Computed values

1. tetragonal Zr2Ir5AlB2 (space group P4/mbm): r²SCAN states at the Fermi level per eV per atom of its element (Zr 4d) 0.47, states at the Fermi level per eV per atom of its element (Ir 5d) 0.28, states at the Fermi level per eV per atom of its element (Al 3p) 0.084, states at the Fermi level per eV per atom of its element (B 2p) 0.10
2. LaRuIn5 (space group P4/mmm): r²SCAN mean Bader basin volume (La) 23.1 Å³, mean Bader basin volume (Ru) 22.1 Å³, mean Bader basin volume (In) 24.9 Å³
3. YAgS2 (space group Pnma): r²SCAN r2SCAN gap without the coupling 1.29 eV
4. monoclinic Tl2MnCl4 (space group P2_1/m): r2SCAN+U+rVV10 energy above hull 57 meV/atom, density 5.00 g/cm³, formation energy with spin-orbit coupling -1.278 eV/atom
5. rhombohedral Na2ErPuO6 (space group R-3): r²SCAN (remark: 4f levels left out) calculated band gap 2.1 eV
6. trigonal Ga4Al2O9 (space group P-3c1): r²SCAN volume 9 Å³/atom
7. tetragonal MgPd2Zn (space group P4/mmm): r²SCAN electrons per atom (filled shells, Pd 4d) 9.6, band centre from the Fermi level (filled shells, Pd 4d) -3.36 eV, electrons per atom (filled shells, Zn 3d) 10, band centre from the Fermi level (filled shells, Zn 3d) -7.46 eV
8. monoclinic IrPt5 (space group C2/m): r²SCAN mean interband ε2 from 800 to 2500 nm 73
9. tetragonal Ta5B2P (space group I4/mcm): r²SCAN interband ε2 (3 eV) 16, interband ε2 (5 eV) 11
10. orthorhombic TbIrGe (space group Pnma): r²SCAN states at the Fermi level per eV per atom of its element (Tb 5d) 0.35, states at the Fermi level per eV per atom of its element (Ir 5d) 0.32, states at the Fermi level per eV per atom of its element (Ge 4s) 0.028, states at the Fermi level per eV per atom of its element (Ge 4p) 0.22
11. Mn3Cu4Ge2 (space group P-62m): r²SCAN quadrupole coupling size (Ge) 41.4 MHz, highest NQR line (Ge) 6.90 MHz
12. monoclinic Mg2CrBr6 (space group C2/m): r2SCAN+U+rVV10 electron mass (along b) 7.8 m_e, electron mass (along a) 11 m_e
13. trigonal AsTeBr (space group P3m1): r2SCAN with spin–orbit coupling valence spin splitting 200 meV, conduction spin splitting 52 meV, conduction spin splitting coefficient α 1.1 eV Å
14. C4H7GaO8 (space group Ibam): r2SCAN with spin–orbit coupling valence spin splitting 0.00 meV, valence spin splitting coefficient α 0.00 eV Å, conduction spin splitting 0.00 meV, conduction spin splitting coefficient α 0.00 eV Å
15. orthorhombic YbNiGa (space group Pnma): r²SCAN states at the Fermi level per eV per atom of its element (Yb 5d) 0.52, states at the Fermi level per eV per atom of its element (Yb 4f) 1.35, states at the Fermi level per eV per atom of its element (Ni 3d) 0.56, states at the Fermi level per eV per atom of its element (Ga 4s) 0.036, states at the Fermi level per eV per atom of its element (Ga 4p) 0.66
16. tetragonal Y2Ru5Ga9 (space group I4/mmm): r²SCAN colour CIELAB (L*) 76, colour CIELAB (a*) 0.00, colour CIELAB (b*) 5, colour CIELAB (C*) 5
17. Zr3Pd3Bi4 (space group I-43d): r²SCAN bulk modulus 110 GPa
18. tetragonal NbNi2B2 (space group I4/mmm): r²SCAN colour CIELAB (L*) 79, colour CIELAB (a*) -2, colour CIELAB (b*) 9, colour CIELAB (C*) 10
19. tetragonal Zr4Ru5Al (space group P4/mmm), 99Ru Mössbauer spectrum: r²SCAN mean isomer shift against Ru metal -0.14 mm/s
20. trigonal AgPdAsO6 (space group P-31c): r²SCAN field gradient Vzz (Ag) 0.83 ×10²¹ V/m², field gradient's asymmetry (Ag) 0.00, field gradient Vzz (As) 2.60 ×10²¹ V/m², field gradient's asymmetry (As) 0.00, quadrupole coupling size (As) 19.6 MHz, highest NQR line (As) 9.79 MHz
21. Ca2LaInTe4 (space group P2/m): r2SCAN+rVV10 field gradient Vzz (La) -4.80 ×10²¹ V/m², field gradient's asymmetry (La) 0.03, quadrupole coupling size (La) 23.9 MHz, highest NQR line (La) 5.12 MHz, field gradient Vzz (In) 0.57 ×10²¹ V/m², field gradient's asymmetry (In) 0.20
22. rhombohedral Zr3TaRu4 (space group R-3m): r²SCAN volume 17 Å³/atom
23. CoSeO4·5H2O (space group P-1): r2SCAN+U+rVV10 electrons per atom (filled shells, Co 3d) 7.2, band centre from the valence band top (filled shells, Co 3d) -2.06 eV, electrons per atom (filled shells, H 1s) 0.4, band centre from the valence band top (filled shells, H 1s) -7.58 eV, electrons per atom (filled shells, Se 4p) 1.4, band centre from the valence band top (filled shells, Se 4p) -6.27 eV
24. tetragonal CuGaSnSe4 (space group I-4): r2SCAN+rVV10 calculated band gap 0.8 eV; vs observed: CuGaSnSe4 (tetragonal): band gap 1.42 eV